Computed values

Formula, Case, Theory, Remark, Electric quadrupole coupling constant C_Q of the O-17 nucleus [MHz]
reduced-density amorphous InGaZnO₄ (ρ = 4.75 g cm⁻³), "O atom (bonded to 2 In and 1 Ga; to 2 In, 1 Ga and 1 Zn without the defect; 3.99 Å from the defect) at interstitial H (charge -1; as a hydroxyl; nearest metals Ga at 2.4 Å, In at 2.5 Å, Zn at 2.7 Å, In at 2.9 Å and In at 3.0 Å)", HSE06 on r²SCAN geometries, "such values missed their lab check; a learned potential made the glass; metals trap two of the electrons, and in HSE06 such forms are almost never as stable as charge +1", 2.66